DFT results

We ran MACE-MPA-0 (machine-learned potential) on CdZnSnCaO4 (Pm) (remark: doubtful: the cell and its end members may not have kept one structure) and found that its formation energy referenced to the Pmm2 phases of CaSnZn2O4 and CaSnCd2O4 is -32.58 meV per atom.